CaBiCrO5 [#61] | r²SCAN+U | theoretical E_g after Li filling 2.09 eV